Zr4C3Bi in P63/mmc, No. 194 by r²SCAN → G-modulus 97 GPa, E 244 GPa
Zr4O5N2 in I4cm by r²SCAN+rVV10 → G-modulus 117 GPa, E 301 GPa
BaPr2CuO5 in P4/mbm by r²SCAN+rVV10 → G-modulus 66 GPa, E 169 GPa
Ca2Mn3O8 in C2/m by r²SCAN+U → G-modulus 65 GPa, E 169 GPa
Os5TaZr2B2 in P4/mbm, No. 127 by r²SCAN → G-modulus 162 GPa, E 411 GPa
Ce2CN4 in P-3m1, No. 164 by r²SCAN → G-modulus 26 GPa, E 72 GPa
Co13Fe2 in C2/m, No. 12 by r²SCAN → G-modulus 109 GPa, E 278 GPa
In3CuCa in Pmma, No. 51 by r²SCAN+rVV10 → G-modulus 33 GPa, E 84 GPa
kesterite SnZnAg2Te4 by r²SCAN+rVV10 → G-modulus 15 GPa, E 41 GPa
ScGe in Cmcm by r²SCAN+rVV10 → G-modulus 66 GPa, E 162 GPa
GaSc3O6 in R-3, No. 148 by r²SCAN → G-modulus 86 GPa, E 223 GPa
GaCu4Ca2Si3 in P4mm, No. 99 by r²SCAN → G-modulus 50 GPa, E 128 GPa
LaKTe4 in P4/nbm, No. 125 by r²SCAN → G-modulus 16 GPa, E 39 GPa
K2PtIn in P4/nmm by r²SCAN → G-modulus 6 GPa, E 16 GPa
Y15TiSe16S16 in C2 by r²SCAN → G-modulus 31 GPa, E 78 GPa
ZrThC2 in R-3m, No. 166 by r²SCAN → G-modulus 110 GPa, E 274 GPa